Q: What does OFR2 give for neutral antisite Co on the Si sublattice (Co_Si) (3-fold site) in Hf3Co2Si4 [C2/m, #12] (27-atom cell)?
A: The density of states within about 0.4 eV of the Fermi level is 0.575 states/eV per atom.

Task: estimate the HSE06+BSE result for the ScSH(11-20) surface [P-6m2, #187] (5.2 Å film).
Answer: binding energy of the lowest direct exciton 0.720 eV

Task: estimate the HSE06 result for Sc substituting for Ti (site 1 of 2) in Ti2TaNbC4 [P4mm] (1 in 8) (remark: doubtful: it includes the strain energy of another functional's geometry).
Answer: substitution energy 0.59 eV

Task: estimate the r2SCAN result for a neutral S vacancy (Vac_S) (site 1 of 3) in AlVLa3S7 [P6_3, #173] (24-atom cell) (remark: not the ground state).
Answer: mean outward shift of the defect site's first shell of neighbours -0.357 Å and largest shift of a host atom 0.357 Å

Task: estimate the rVV10 result for a 2D sheet of Zr2HfS6 [R-3, #148] (1 layer).
Answer: electron affinity 5.34 eV

Q: What does HISS+SOC give for CuYSTe [P2_1/c, #14]?
A: The computed smallest direct gap is 1.297 eV and the hole mass (harmonic mean over directions) is 0.411 m_e.

Q: What does PBEsol give for the AlPt2Mn(110) surface [P4/mmm, #123] (8.0 Å film) (remark: not the ground state)?
A: The spin polarisation near the Fermi level is -20.81 % and the largest spin moment on one atom is 4.167 μB.

Q: What does WC give for GaIn2BNP3 [P1, #1] (remark: doubtful: it includes the strain energy of another functional's geometry)?
A: The energy of mixing from Ga3BNP3 and In3BNP3 in the Cm structure is -5.849 meV/atom.